rev-vdW-DF2 gives NH2NH adsorbed on Ir(111) precovered with 7.8 Cl per nm² (1.03 nm² cell) (remark: the search may have missed a lower arrangement of the layer) a shortest N-Ir distance (adsorbate N, surface Ir) of 2.09 Å, a longest N–H bond in the adsorbed species of 1.05 Å and a N–N bond distance in the adsorbate of 1.43 Å.